Compound & Space group & Method & B0 [GPa] \\
\hline
MgPd₆Ga & Cmmm, No. 65 & r²SCAN & 155 \\
CrO₃ & Ama2, No. 40 & r2SCAN+rVV10 & 23 \\